Calculations on a pair made of interstitial H and B incorporated on the Si sublattice in sinoite (disilicon dinitride oxide) (in its lowest form at each charge) with HSE06 (remark: not checked against measurements) yield a formation energy relative to the unstrained crystal at -1.5% hydrostatic volume strain, defect charge 0 of -38 meV, a formation energy relative to the unstrained crystal at +1.5% hydrostatic volume strain, defect charge 0 of 37 meV, a change in defect formation energy at -2% biaxial strain in the (001) plane for charge state 0 of 48 meV, a change in defect formation energy at +2% biaxial strain in the (001) plane for charge state 0 of -110 meV, a strain-induced shift in formation energy for charge state q = 0, uniaxial stress along [100], ε = -1% of 71 meV and a strain-induced shift in formation energy for charge state q = 0, uniaxial stress along [100], ε = +1% of -81 meV.

With r²SCAN+rVV10 on rev-vdW-DF2 geometries, we obtain for an ordered monolayer of the thiol C6H6S (R-SH → RS* + ½ H2, R = phenyl) on clean Cu(111) (3.64 molecules per nm², 1 per cell) (remark: not checked against measurements) a substrate work function before coating of 4.95 eV.

With a collision-limit estimate on r²SCAN-D4//PBE0-D3(BJ), we obtain for the gas-phase reaction ReO3(NEtMe) → ReO3 + NEtMe (remark: not checked against measurements) a log₁₀ of the upper-bound high-pressure-limit rate coefficient in s⁻¹ at 200 °C of -19.0, a log₁₀ of the upper-bound high-pressure-limit rate coefficient in s⁻¹ at 300 °C of -12.3 and a log₁₀ of the upper-bound high-pressure-limit rate coefficient in s⁻¹ at 400 °C of -7.6.

With HSE06 on r²SCAN geometries, we obtain for a Ga atom (bonded to 4 O; 3.93 Å from the defect) at an O vacancy holding one H (charge -1; as H on metal; the missing O was bonded to 1 In and 2 Ga; nearest metals Ga at 1.6 Å, In at 1.6 Å, Ga at 2.2 Å, In at 3.1 Å and Ga at 3.6 Å) in a-InGaZnO4 cooled at a rate of 3 × 10¹² K/s (remark: such values missed their lab check; a learned potential made the glass; metals trap two of the electrons, and in HSE06 such forms are almost never as stable as charge +1) a ⁷¹Ga quadrupolar coupling constant C_Q of 26.5 MHz.

With r2SCAN, we obtain for an ordered alloy with B on 1 of 6 Al sites in AlN (P63mc) (wurtzite structure, neutral Al5BN6 cell of symmetry P31m, in tension along [0001], other stresses relaxed) a lateral strain ε_lat parallel to [2-1-10] at 1% axial extension of -0.2 %, a lateral strain ε_lat parallel to [2-1-10] at 2.5% axial extension of -0.4 %, a lateral strain ε_lat parallel to [2-1-10] at 5% axial extension of -0.8 %, a lateral strain ε_lat parallel to [2-1-10] at 6.2% axial extension of -1.0 %, a lateral strain ε_lat parallel to [2-1-10] at 7.5% axial extension of -1.1 % and a lateral strain ε_lat parallel to [2-1-10] at 8.1% axial extension of -1.2 %.

Calculations on a neutral S atom interacting with a neutral Rb atom in vacuum (lowest electronic state found, head-on collision, by centre-of-mass energy) with scalar-relativistic r²SCAN (remark: not checked against measurements) yield an apsis of the collision at 1 eV of 1.965 Å, an apsis of the collision at 3 eV of 1.845 Å, an apsis of the collision at 10 eV of 1.611 Å, an apsis of the collision at 30 eV of 1.338 Å, an apsis of the collision at 100 eV of 1.049 Å and an apsis of the collision at 300 eV of 0.774 Å.

Calculations on a neutral Br atom interacting with a neutral Xe atom in vacuum (lowest electronic state found, relative to the separate atoms) with scalar-relativistic LDA (remark: not checked against measurements) yield an interaction energy ΔE_int at 1.3 Å of 76.76 eV, an interaction energy ΔE_int at 1.4 Å of 53.01 eV, an interaction energy ΔE_int at 1.5 Å of 36.64 eV, an interaction energy ΔE_int at 1.6 Å of 25.44 eV, an interaction energy ΔE_int at 1.8 Å of 12.32 eV and an interaction energy ΔE_int at 2 Å of 5.632 eV.

With HSE06-D3(BJ)//r²SCAN+rVV10, we obtain for the reaction H* + H* → H2(g) (recombinative desorption) at neighbouring atoms of two dimers in one row (Ge-H and Ge-H) on H-covered Si0.5Ge0.5(001)-2×1, strained to the lattice of Si (−2.0%) (2.36 nm² cell) (remark: r2SCAN+rVV10 missed its lab check on barriers; no saddle was found; one random arrangement of the alloy) a reaction barrier of 1.81 eV.

With r2SCAN, we obtain for interstitial O in cubic Nb (niobium) (#229) (under 1 bar of O2, if no compound forms) (remark: this method missed its lab check on heats of solution; beyond the dilute limit, so only a formal value) a log10 of the equilibrium concentration of dissolved O in atoms per host atom at 100 °C of 54.1, a log10 of the equilibrium concentration of dissolved O in atoms per host atom at 400 °C of 28.2 and a log10 of the equilibrium concentration of dissolved O in atoms per host atom at 800 °C of 16.2.

Calculations on the reaction Mo(NMe2)4 → Mo(NMe2)3* + NMe2* (opening one of the surface's Si-Si bonds; Mo(NMe2)4 = tetrakis(dimethylamido)molybdenum) on Si(100)-(2×1), with one H on each dimer atom (1.18 nm² cell) with r²SCAN+rVV10 (remark: this method missed its lab check on barriers; a higher saddle may lie on the way; a structure isn't fully relaxed; an unconfirmed saddle) yield a transition-state level, with the zero of energy at the separated reactants of 0.30 eV.

With r2SCAN, we obtain for an O atom (bonded to 3 In and 1 Zn; 2.91 Å from the defect) at interstitial H (charge -1; as H on metal; nearest metals In at 1.8 Å, In at 2.1 Å, Zn at 2.3 Å, In at 3.2 Å and In at 3.3 Å) in amorphous indium gallium zinc oxide with an atomic ratio of In:Ga:Zn = 5:1:3 (remark: not checked against measurements; a learned potential made the glass; usually not the lowest form at this charge; includes a lasting rearrangement of the glass; without the cell's charged background, about 0.2 eV higher per unit of positive charge; with the core hole its sign may differ) an initial-state chemical shift of the O 1s binding energy from its mean in the defect-free film of 0.17 eV and a ΔE_B(O 1s, initial state) with respect to the same site in the defect-free cell of 0.06 eV.

Calculations on the decomposition of surface-bound CF3CHO to surface-bound CF3CO and hydrogen adatom on Ru(0001) with RPBE//rev-vdW-DF2 (remark: not checked against measurements) yield a ΔE_rxn (species adsorbed separately) of -0.34 eV.

With HISS, we obtain for near-interfacial H_i defect in an a-HfO2/a-In3GaZn2O8 stack (3.6 Å into the amorphous In3GaZn2O8 from interface 2, bonded to 1 O at charge +1, bonded to 1 In at charge -1) (remark: one site in one model; shallow levels aren't counted) an only stable charge state within the gap of amorphous In3GaZn2O8 of 1 e.

With r2SCAN, we obtain for one H atom captured in an O vacancy in a-InGaZnO_x (In:Ga:Zn = 4:2:3) (17 sampled sites that can trap electrons, Fermi level at the conduction band minimum) (remark: a learned potential made the glass; not checked against measurements) a fraction of sites for which q = +1 is the stable charge state of 100 %.

Calculations on the reaction C8H11O2Si* + H2 → C8H12O2Si + H* at a full inhibitor layer of trimethoxy(phenyl)silane (bound by SiPh(OMe)3 + H* → SiC8H11O2* + CH4O; 2.1 per nm²) on a-SiO2 with an OH site density of 4.1 sites/nm² (1.45 nm² cell) with optB88-vdW//r²SCAN+rVV10 (remark: r2SCAN+rVV10 missed its lab check on layers' densities and losses; one patch of a glass that a learned potential made; the slab has a lower form) yield a barrier height measured from the adsorbed state of 2.65 eV, a transition-state level, with the zero of energy at the separated reactants of 2.59 eV, an adsorbed-product state energy with respect to the isolated reactants of 1.15 eV, a reaction energy from the separated reactants to the separated products of 2.15 eV and a desorption energy of the gaseous by-product of 1.01 eV.

Calculations on a free-standing (110) film of 4 cation layers cut from tetragonal (P42/nmc) HfO2 (indexed on a 3.6 × 3.6 × 5.2 Å cell, in-plane lattice relaxed, with areas as cut, bare, held to its symmetry) with HSE06 on r²SCAN+rVV10 geometries (remark: not checked against measurements; keeps its phase only while its symmetry is held) yield a specific surface energy (mean of both faces) of 2.02 J m⁻², an E_rel (reference: bulk monoclinic P21/c) of 974.2 meV per cation and a magnitude of the vacuum-level offset between the two faces of 0.00 eV.

Calculations on a free-standing (010) slab, 1.08 nm thick, of orthorhombic PtSi (platinum silicide) (#62) (6 atomic layers) with RPBE on rescaled r²SCAN geometries (remark: this method missed its lab check on elements' work functions) yield a workfunction ϕ of 4.80 eV.

With PBE0-D3(BJ)//ωB97X-D3(BJ), we obtain for the gas-phase oxidative addition Pt(acac)2 + SiH4 → PtH(SiH3)(acac)2 (acac: acetylacetonate) (remark: the same calculation in ωB97M-V missed its lab check on transition metals' reaction enthalpies) an enthalpy of reaction at 298 K of -38.6 kJ mol⁻¹.

With transition-state theory on rev-vdW-DF2//r²SCAN+rVV10, we obtain for bis(ethylcyclopentadienyl)ruthenium adsorbed on a full inhibitor layer of 1,2,4-triazole (bound by triazole → C2H2N3* + ½ H2; 5.6 per nm²), less one molecule per cell, on clean TiN (100) facet (1.78 nm² cell) (remark: not checked against measurements; with estimated vibrations) an Arrhenius activation energy of molecular desorption at 250 °C of 0.75 eV, a log10 k_des (k_des in s⁻¹) for desorption of the intact molecule at 150 °C of 9.2, a log10 k_des (k_des in s⁻¹) for desorption of the intact molecule at 250 °C of 11.0 and a log10 k_des (k_des in s⁻¹) for desorption of the intact molecule at 350 °C of 12.1.

Calculations on the product-side complex in the gas-phase protolytic ligand exchange Rh(CH2CHCH2)(CO)2 + HI → RhI(CO)2 + CH3CHCH2 (singlet) with ωB97X-D3(BJ) yield an entropy relative to the separated reactants at 298 K and 1 bar of -132.0 J/(mol K) and a net charge of the first reactant fragment from Hirshfeld population analysis of 0.24 e.

With LAK on r²SCAN geometries, we obtain for an In atom (neighbours O at 2.09, 2.12, 2.21 and 2.23 Å; H at 1.74 Å; nearest metal Zn at 3.28 Å; 1.74 Å from the defect) at interstitial H (charge -1; as H on metal; nearest metals In at 1.7 Å, Zn at 2.3 Å, Ga at 3.0 Å, In at 3.4 Å and In at 3.4 Å) in amorphous In-Ga-Zn oxide (In:Ga:Zn = 2:1:1) (remark: such values missed their lab check, which had only other elements; a learned potential made the glass; usually not the lowest form at this charge) a QCC C_Q for In-115 of -333 MHz and a η_Q of 0.64.

With rev-vdW-DF2, we obtain for substitutional Re on the Zr site in freestanding 1T-ZrSe2 monolayer (remark: a lower bound, as the guest's own compounds aren't counted; not checked against measurements) an E_f(q = 0), Zr-rich, μ_Re = μ(hcp Re) of 4.62 eV and an E_f(q = 0), Se-rich, μ_Re = μ(hcp Re) of 0.72 eV.

With r²SCAN ΔSCF on r²SCAN+rVV10 geometries, we obtain for a C atom (in C11H13Hf; bonded to 3 H and Hf, and to Mo of the surface) of reacted HfCp2Me2 (split into C11H13Hf (on Mo) and CH3 (on Mo)) on clean Mo(110) (coverage 0.89 per nm²) (remark: not checked against measurements; other products may be lower) a core-level C 1s binding-energy shift (relative to C bonded to 3 H and Hf in gaseous HfCp2Me2, after adding the adsorbate-free surface's work function) of -0.34 eV, an initial-state part of the C 1s shift (relative to C bonded to 3 H and Hf in gaseous HfCp2Me2, after adding the adsorbate-free surface's work function) of 2.34 eV and a final-state (screening) part of the C 1s shift (relative to C bonded to 3 H and Hf in gaseous HfCp2Me2, after adding the adsorbate-free surface's work function) of -2.68 eV.

With ωB97M-V//ωB97X-D3(BJ), we obtain for gaseous EtC≡CEt (name: 3-hexyne) a vertical IE of 9.25 eV and an adiabatic ionization energy of 8.97 eV.

With r2SCAN, we obtain for interstitial H in amorphous Ga-Zn oxide (Ga:Zn = 1:5) (charge -1, as a hydroxyl whose O is bonded to Zn at 2.07 Å, Zn at 2.07 Å, Zn at 2.11 Å, with the next O 2.1 Å from H) (remark: a learned potential made the glass; this method's wavenumbers just missed their lab check) a harmonic O-H stretching frequency of 3654 cm^-1, a d(O–H) of 0.969 Å and a H Bader charge of 0.57 e.

Calculations on a neutral Nb atom interacting with a neutral Lu atom in vacuum (lowest electronic state found, relative to the separate atoms) with scalar-relativistic LDA (remark: not checked against measurements) yield an interaction energy ΔE_int at 0.8 Å of 573.4 eV, an interaction energy ΔE_int at 0.9 Å of 342.7 eV, an interaction energy ΔE_int at 1 Å of 206.3 eV, an interaction energy ΔE_int at 1.1 Å of 125.7 eV, an interaction energy ΔE_int at 1.2 Å of 77.42 eV and an interaction energy ΔE_int at 1.3 Å of 47.66 eV.

With HSE06, we obtain for Nb incorporated on the Sn sublattice in romarchite (tin monoxide) a nearest-neighbour Nb–O distance, charge state +2 of 1.94 Å, an off-centre displacement of the Nb atom at charge +2 of 0.31 Å, a nearest-neighbour Nb–O distance, charge state +1 of 1.96 Å and an off-centre displacement of the Nb atom at charge +1 of 0.41 Å.

Calculations on the gas-phase reaction Sc(iBu)3 → ScH(iBu)2 + Me2C=CH2 with PBE0-D3(BJ) yield a size of the imaginary frequency along the reaction coordinate at the transition state of 403 cm^-1, a d(C-H) of the breaking bond in the transition state of 1.951 Å, a d(Sc-C) of the breaking bond in the transition state of 2.389 Å and a length of the incipient Sc-H bond at the first-order saddle point of 1.879 Å.

With CCSD(T)//ωB97X-D3(BJ), we obtain for Cl atom loss from gaseous SnCl(NH2)2 to form Sn(NH2)2 (remark: not checked against measurements) a D_0 of 2.00 eV.

With HSE06, we obtain for W incorporated on the Ga sublattice in wurtzite gallium nitride (in its lowest form at each charge) (remark: not checked against measurements) a charge-state transition level (+1/+2) referenced to the VBM of 1.90 eV, a pressure coefficient of the (+2/+1) transition level relative to the valence band maximum of -5 meV/GPa and a pressure dependence of the (+2/+1) level depth below E_C, d(E_C − E_T)/dP of 43 meV/GPa.

Calculations on brittle cleavage parallel to the (100) crystallographic plane of cubic CoSi2 (cobalt disilicide) (#225) (fluorite-type structure, cut between atomic planes 1.33 Å apart, with Co outermost on one side and Si on the other) with PBEsol on rescaled r²SCAN geometries (remark: not checked against measurements; may be of another magnetic state) yield a relaxed work of separation W_sep in the 1×1 surface cell (both surfaces combined) of 5.23 J m⁻², a sum of the unrelaxed surface energies of the two cleavage faces (γ_1 + γ_2) of 5.31 J m⁻² and a peak cohesive stress in unrelaxed cleavage, approximated by the stress at r2SCAN's peak-stress opening of 31.1 GPa.

With r²SCAN+rVV10//rev-vdW-DF2, we obtain for adsorbed AlF(CH3CH(CH2)CH3)3 on the aluminum-terminated (110) surface of Al3Ta (remark: the same calculation in rev-vdW-DF2 missed its lab check) an E_f (vs. Al(s), CH4(g), HF(g), H2(g)) of 5.13 eV.